First-principles data

We ran r2SCAN on tetragonal CaO2 (I4/mmm, no. 139) and found that its percent change in lattice parameter a per 1% change in volume is 0.13 and its % change in c per 1% change in cell volume is 0.75.
When Y4C3 (I-43d) is calculated with HSE06 with spin–orbit coupling, the equilibrium electron-hole pair density of the undoped crystal at 600 K is 7.2e+14 cm^-3 and the equilibrium electron-hole pair density of the undoped crystal at 900 K is 6.3e+16 cm^-3.
When tetragonal Ba2YCu3O6 (P4/mmm, no. 123) is calculated with PBEsol+U, the ε(0) is 18. When it is measured, the static permittivity is 20 (approximate value).
We ran r2SCAN+rVV10 on trigonal Ca2SnBr6 (P-31m, no. 162) and found that its mean onsite force constant of the calcium atoms is 82 N/m, its mean onsite force constant of the tin atoms is 65 N/m and its mean onsite force constant of the bromine atoms is 49 N/m.